Computed values

With MACE-MPA-0+D3(BJ) (machine-learned potential), we obtain for CdHgSSe(11$\bar{2}$0) [P3m1] (4.3 Å thick film) a surface energy per unit area of 0.32 J/m^2.
Calculations on SrCaGe(100) [Pnma] (8.2 Å thick film) with DFT-PBE yield a surface energy per unit area of 0.62 J/m^2.
Calculations on MnCoSn(11$\bar{2}$0) [P6$_{3}$/mmc] (6.4 Å thick film) with DFT-PBEsol yield a surface energy per unit area of 1.61 J/m^2.
With DFT (r2SCAN), we obtain for MgZn$_{3}$O$_{4}$(11$\bar{2}$0) [R3m] (4.8 Å thick film) a surface energy per unit area of 1.27 J/m^2.
Calculations on the (11-20) surface of BAlN2 [P3m1] (7.1 Å film) with DFT-PBEsol yield a surface energy per unit area of 1.14 J/m^2.
Calculations on fluorite-type Al$_{2}$Cu(110) (12.2 Å thick film) with DFT-PBEsol yield a surface energy per unit area of 1.43 J/m^2.
With MACE-MPA-0 (machine-learned potential), we obtain for CoPtGeSi(010) [Pmc2$_{1}$] (18.1 Å thick film) a surface energy per unit area of 1.61 J/m^2.
Calculations on ZrHfO$_{4}$(100) [I$\bar{4}$m2] (6.0 Å thick film) with DFT-PBEsol (remark: doubtful: it includes the strain energy of another functional's geometry) yield a surface energy per unit area of 1.05 J/m^2.
With CHGNet 0.3.0 (machine-learned potential), we obtain for Cd$_{2}$PI(11$\bar{2}$0) [R3m] (8.7 Å thick film) a surface energy per unit area of 0.18 J/m^2.
Calculations on anti-Ruddlesden-Popper Sr$_{4}$Sb$_{2}$O(100) [I4/mmm] (9.9 Å thick film) with MACE-MPA-0 (machine-learned potential) yield a surface energy per unit area of 0.62 J/m^2.
With DFT (LDA), we obtain for LuAl$_{3}$(0001) [P6$_{3}$/mmc] (9.2 Å thick film) (remark: doubtful: it includes the strain energy of another functional's geometry) a surface energy per unit area of 1.46 J/m^2.
Calculations on TeS$_{3}$(111) [Im$\bar{3}$m] (8.0 Å thick film) with DFT-PBEsol (remark: doubtful: it includes the strain energy of another functional's geometry) yield a surface energy per unit area of 0.59 J/m^2.
Calculations on WAl$_{4}$(110) [I4/m] (4.6 Å thick film) with BLYP (remark: doubtful: it includes the strain energy of another functional's geometry) yield a surface energy per unit area of 1.08 J/m^2.
Calculations on the (11-20) surface of Ba2ScTaS6 [R-3] (14.1 Å film) with DFT-PBEsol (remark: doubtful: it includes the strain energy of another functional's geometry) yield a surface energy per unit area of 0.49 J/m^2.
With revPBE, we obtain for silicon dioxide(100) [Pna2$_{1}$] (10.2 Å thick film) (remark: doubtful: it includes the strain energy of another functional's geometry) a surface energy per unit area of 1.84 J/m^2. Measurements on SiO2 (amorphous) find a mean surface energy of 0.259 J/m² (296 K, heat of solution).
Calculations on Mg$_{4}$CdS$_{5}$(11$\bar{2}$0) [R3m] (4.1 Å thick film) with DFT-PBE yield a surface energy per unit area of 0.43 J/m^2.
With SevenNet-0 (machine-learned potential), we obtain for HfZrTiN$_{3}$(11$\bar{2}$0) [P3m1] (9.4 Å thick film) a surface energy per unit area of 2.23 J/m^2.
Calculations on indium(III) nitride(10$\bar{1}$0) (6.1 Å thick film) with PET-MAD-S 1.6 (machine-learned potential) yield a surface energy per unit area of 1.31 J/m^2.
Calculations on PbCdSe$_{2}$(100) [Pmn2$_{1}$] (4.0 Å thick film) with DFT-PBE (remark: doubtful: it includes the strain energy of another functional's geometry) yield a surface energy per unit area of 0.15 J/m^2.
Calculations on rock-salt lead(II) selenide(001) [Fm$\bar{3}$m] (9.2 Å thick film) with PW91 (remark: doubtful: it includes the strain energy of another functional's geometry) yield a surface energy per unit area of 0.21 J/m^2.
With DFT-PBE, we obtain for TiMoN$_{2}$(11$\bar{2}$0) [P$\bar{6}$m2] (5.7 Å thick film) (remark: doubtful: it includes the strain energy of another functional's geometry) a surface energy per unit area of 2.78 J/m^2.
Calculations on CdHgZnTe$_{3}$(010) [Imm2] (9.0 Å thick film) with DFT (r2SCAN) yield a surface energy per unit area of 0.23 J/m^2.
With r2SCAN+rVV10, we obtain for PtAs(11$\bar{2}$0) [P6$_{3}$/mmc] (5.8 Å thick film) (remark: doubtful: it includes the strain energy of another functional's geometry) a surface energy per unit area of 0.96 J/m^2.
With optB86b-vdW, we obtain for B$_{3}$Sb$_{2}$As(100) [Imm2] (7.2 Å thick film) (remark: doubtful: it includes the strain energy of another functional's geometry) a surface energy per unit area of 1.42 J/m^2.